{"formula": "TlGa5(OH)6F12", "sg": "P-1", "xc": "DFT (r2SCAN)", "heat of formation [eV atom⁻¹]": -2.11}
{"formula": "rhombohedral TaScC₂", "sg": "R3̄m", "xc": "DFT (r2SCAN)", "theoretical density [g/cc]": 8.87, "energy relative to the most stable decomposition products [meV/atom]": -38, "cohesive energy (E_coh) [eV atom⁻¹]": 7.63, "DOS at the Fermi level [per eV per atom]": 0.12}
{"formula": "La15TcO15Se4S8F", "sg": "Pm", "case": "(011) surface", "xc": "DFT (r2SCAN)", "remark": "perhaps lowered by a distortion", "surface energy σ [J/m2]": 0.68}
{"formula": "rhombohedral VMgO₂", "sg": "R3̄m", "xc": "r2SCAN+U+rVV10", "total magnetic moment per atom [μB/atom]": 0.00}
{"formula": "orthorhombic GaBiO₃", "sg": "Pcca", "xc": "DFT (r2SCAN)", "shear modulus [GPa]": 44, "tensile modulus [GPa]": 114}
{"formula": "trigonal K₄Rb₂SeS₂", "sg": "P3̄m1", "xc": "hybrid DFT (HSE06)", "calculated band gap [eV]": 3.00}
{"formula": "tetragonal Ga₂GeS(102)", "sg": "I4̄2d", "xc": "DFT (r2SCAN)", "surface energy σ [J/m2]": 0.72}
{"formula": "Sc27GeN24", "sg": "P4mm", "xc": "DFT (r2SCAN)", "volume per atom [Å³/atom]": 12.2}
{"formula": "tetragonal Fe₂HfSi₂", "sg": "I4/mmm", "xc": "DFT (r2SCAN)", "heat of formation [eV atom⁻¹]": -0.49}
{"formula": "tetragonal Al₂CdGeAs₄", "sg": "I4̄", "xc": "hybrid DFT (HSE06)", "calculated band gap [eV]": 1.12}
{"formula": "monoclinic GaBeCuSe₃", "sg": "Cm", "xc": "hybrid DFT (HSE06)", "volume per atom [Å³/atom]": 20.3}
{"formula": "La2MgO4", "sg": "Cmce", "xc": "DFT (r2SCAN)", "calculated band gap [eV]": 3.63}
{"formula": "NbReO6", "sg": "P-421m", "case": "(001) surface", "xc": "r2SCAN+rVV10", "semilocal electron affinity χ = E_vac − E_C [eV]": 6.04, "semilocal ionization energy [eV]": 8.37}
{"formula": "triclinic Zn₃C₄H₄Cl₆", "sg": "P1̄", "xc": "DFT (r2SCAN)", "volume per atom [Å³/atom]": 17.3}
{"formula": "orthorhombic Cd₂HgF₆", "sg": "Immm", "xc": "r2SCAN+rVV10", "theoretical density [g/cc]": 7.51, "energy relative to the most stable decomposition products [meV/atom]": 5, "cohesive energy (E_coh) [eV atom⁻¹]": 3.20}
{"formula": "monoclinic Pb₃O₄", "sg": "P2₁/c", "xc": "DFT (r2SCAN)", "shear modulus [GPa]": 16, "tensile modulus [GPa]": 39}